Simulation summary

HSE run on rhombohedral GaInZnO4 (space group R3m), Ag_In finished: (−/2−) double acceptor level above the valence band = 2.70 eV, (−/2−) double acceptor level below the conduction band = 0.33 eV
HSE run on B0.875Al0.125N (space group P6_3/mmc), substitutionally disordered alloy (remark: The cell didn't keep the structure that is given, since its atoms moved up to 1.1 Å from their sites, so its values are those of a distorted form) finished: theoretical VBM–CBM gap = 5.0 eV
r²SCAN run on tetragonal RuMnSrAs2 (space group I-4m2), (101) surface plane, Mn termination above As finished: work function φ = 4.1 eV
r²SCAN run on layered hexagonal MoMgN2, (10-10) surface plane, Mo (out of MoN2) termination above 2 N (out of MoN2) and 2 Mg, from the bulk band edges finished: ionization potential = 3.0 eV